1. rhombohedral MgCdZn4S6 [R3m]: DFT (LDA) formation energy -0.9 eV/atom
2. rhombohedral ordered Sn0.3Ge0.6Si0.1 [R3m]: TPSS (remark: doubtful: it includes the strain energy of another functional's geometry) formation energy 0.1 eV/atom
3. orthorhombic K2Sr8Si3S5 [Fmm2]: DFT (r2SCAN) formation energy -1.2 eV/atom
4. triclinic Rb3MnF6 [P-1]: PBE+U formation energy -3.0 eV/atom